Simulation summary

crystal  system  theory  remark  out-of-plane IR intensity per cell [km/mol]
a-SiO2 terminated by OH at an areal density of 4.1 nm⁻²  band of the torsion of OH bonded to Si (one mode per cell) at the reacting site before the step O-H* + O-Ru(EtCp)* → (O)2Ru* + EtCpH (earlier: Ru(EtCp)(dmpd) binds at O-H and loses dmpd as Hdmpd; dmpd = 2,4-dimethylpentadienyl), 1.5 nm² surface cell  DFT-PBEsol  not checked against measurements; one small patch, and a learned potential made the glass  3.2